Calculated properties

formula; symmetry; case; functional; result
beta-sodium tetrahydroborate; P42/nmc, No. 137; initial space group P-421c; GGA-PBEsol; volume per atom 8.8 A^3/atom
HfZrGe2O8; I-4, No. 82; +0.8% (001) biaxial strain; revTPSS; calculated energy gap 3.90 eV
RhCuAl6; P-6m2; at 2.5 GPa; GGA-PBEsol; volume per atom 14.9 A^3/atom
CsCu2I3; Cmcm, No. 63; -; HSEsol; calculated minimum vertical band gap 3.334 eV
CaFe3Mn4O12; R-3, No. 148; -; r²SCAN; maximum site-projected spin moment 4.010 Bohr magnetons
InAlAsBi; Pmm2; -; GGA-PBEsol; lowest ω_opt(Γ) (< 0 if imaginary) 33.28 1/cm
Al3NPSb; P3m1, No. 156; -; TPSS; near-Fermi-level density of states (DOS, window half-width ≈ 0.2 eV) 0.246 states/eV per atom
GeSiO4; Cmmm, No. 65; +2% (100) biaxial strain; HSE06@PBE; calculated energy gap 4.44 eV
MgCrFe4O8; Imm2, No. 44; -; PBE+U; "a-axis lattice constant 5.999 Å; cell length b 6.046 Å; unit cell dimension c 8.750 Å"
Sc3Al5N8; Pm; -; SevenNet-0 (machine-learned potential); formation energy -1.47 eV/atom
HfTi3Si4; Pmmm, No. 47; -; GGA-PBEsol; near-Fermi-level density of states (DOS, window half-width ≈ 0.2 eV) 0.540 states/eV per atom
SrCaTi2O6; I-42m, No. 121; -; rSCAN; calculated energy gap 2.65 eV